First-principles data

* Co1 Ni3 Pt3 (R3m, no. 160), (11-20) surface plane, 6.6 Å film: DFT (LDA) magnetic moment 0.70 Bohr magnetons per atom
* Bi1 Sb1 Se1 Te2 (Cm, no. 8), 2D slab, 1 layer: r2SCAN+D3(BJ) mean nearest-neighbour (NN) spacing 2.993 angstrom, thickness t measured between outermost atomic centres 7.221 angstrom, lattice parameter along the a axis 4.236 angstrom, lattice constant b 22.05 angstrom
* Rh4 Ti1 Zr3 (P4/mmm, no. 123), (110) surface plane, 8.8 Å film: DFT (r2SCAN) computed energy band gap 0.00 eV
* BiTaO4 (P-1), Ni substituting for Ta (site 1 of 2), 1 in 4: AM05+U net spin magnetization integrated over the cell 2.987 μB, max. atomic spin moment m_s 2.061 μB
* Ca5SbP2 (Fmmm), C substituting for P, 1 in 8: SCAN+rVV10 (remark: doubtful: it includes the strain energy of another functional's geometry) energy of substitution 4.27 eV
* Au6 Cu5 (Immm, no. 71), (001) surface plane, 5.9 Å film: HSEsol N(E) within ~0.2 eV of E_F 0.229 states/eV per atom
* Sr2Cu (Pnma), (010) surface, 8.6 Å film: r2SCAN+SOC computed energy band gap 0.00 eV
* Co3 Sc2 Zr1 (P4/mmm, no. 123): r2SCAN+rVV10 magnetic moment 0.24 Bohr magnetons per atom
* Br1 O1 Ti1 (Pmmn, no. 59), selenium substitutional on bromine (Se_Br), 1 in 8: DFT (r2SCAN) N(E) within ~0.4 eV of E_F 0.603 states/eV per atom
* Bi1 Ga1 Sr1 (Pnma, no. 62), (110) surface plane, 8.4 Å film: rev-vdW-DF2 E_vac − E_F 3.58 eV
* Ag2 Cl6 Mn1 Pb1 (R-3, no. 148): HISS computed energy band gap 4.72 eV
* Ir1 Pt1 Ti1 (P6_3/mmc, no. 194), (11-20) surface plane, 8.7 Å film: r2SCAN+D3(BJ)-ATM+SOC N(E) within ~0.2 eV of E_F 0.614 states/eV per atom
* Ag2 La1 Pd4 (I4/mmm, no. 139), indium substitutional on silver (In_Ag), 1 in 8: hybrid DFT (HSE06) N(E) within ~0.4 eV of E_F 0.286 states/eV per atom
* Si13 Sn1 (Imm2, no. 44), neutral silicon vacancy (V_Si) (site 4 of 7), 28-atom cell, Si-rich: hybrid DFT (HSE06) (remark: doubtful: it includes the strain energy of another functional's geometry) defect formation enthalpy ΔH_f 2.88 eV
* Mo3 N5 W2 (P-6m2, no. 187), phosphorus substitutional on nitrogen (P_N) (site 1 of 3), 20% P: DFT-PBEsol N(E) within ~0.4 eV of E_F 0.566 states/eV per atom
* Ru6 Ta1 Ti4 W1 (Imm2, no. 44): PET-OMat-S (machine-learned potential) E_f -0.50 eV/atom
* rock-salt YN (Fm-3m), Ru substituting for Y, 25% Ru: hybrid DFT (HSE06) net spin magnetization integrated over the cell 1 μB, max. atomic spin moment m_s 0.772 μB
* C1 Co1 La1 (P2_1/c, no. 14), (010) surface plane, 6.2 Å film: hybrid DFT (HSE06) electron affinity χ 2.17 eV
* Ag1 S8 V4 (I-4m2, no. 119), (001) surface plane, 14.4 Å film: r2SCAN+D3(BJ) magnetic moment 0.40 Bohr magnetons per atom
* Ru1 Si1 Ta1 (P2_1/m, no. 11): DFT-PBEsol N(E) within ~0.4 eV of E_F 0.628 states/eV per atom, Hill-averaged shear modulus G_H 100.6 GPa, Young's modulus E in the Hill approximation 266.8 GPa, Poisson's ratio from the Hill-averaged bulk and shear moduli 0.327, longitudinal sound speed in the polycrystalline material 5.733 km/s, speed of sound (shear waves, polycrystal) 2.909 km/s
* Sc2MoO6 (P42/mnm), (001) surface, 4.6 Å film: r2SCAN+D3(BJ)-ATM specific surface energy 1.82 J m-2
* Ag1 In1 Te2 (I-42d, no. 122), phosphorus substitutional on indium (P_In), 1 in 8: DFT (r2SCAN) lattice parameter along the a axis 6.519 angstrom, c lattice constant 12.76 angstrom, average nearest-neighbor distance at the 4-coordinate dopant site 2.735 angstrom, ΔV_atom/V_atom -0.607 %
* Y3Au5 (P-62m): WC N(E) within ~0.4 eV of E_F 0.608 states/eV per atom
* Hf1 In1 Ti2 (P4/mmm, no. 123), neutral oxygen interstitial (O_i), 32-atom cell: OFR2 N(E) within ~0.4 eV of E_F 1.136 states/eV per atom